Computed values

Calculations on an O vacancy with added H near the interface of amorphous Al2O3 on β-Ga2O3(-201) (1.1 Å from interface 1 on the amorphous Al2O3 side) with r2SCAN (remark: one site in one model; the passivant doesn't stay bonded at the defect; a nearby site is lower; a lower state of another sort isn't counted; the same calculation in HSE06 missed its lab check) yield a transition level above valence band of β-Ga2O3 (+3/+1) of 1.59 eV.